Formula, Symmetry, System, Method, Result
Bi4Se4TeS, C2/m, -, r2SCAN+rVV10, E_f -0.4 eV/atom
(100)-oriented NaCaClBr2 surface, No. 63, film thickness 4.1 Å, PBEsol, calculated lowest direct bandgap 4.059 eV